Computed values

HSE06 on r²SCAN geometries predicts that an O atom (bonded to 1 In, 2 Ga and 1 Zn; 3.27 Å from the defect) at interstitial H (charge -1; as H on metal; nearest metals Ga at 1.5 Å, Zn at 2.7 Å, Ga at 2.8 Å, Ga at 3.0 Å and In at 3.0 Å) in InGaZnO4 in a low-density amorphous state at 5.24 g/cm³ (remark: such values missed their lab check; a learned potential made the glass; usually not the lowest form at this charge) has a quadrupole coupling C_Q of ¹⁷O of 4.87 MHz.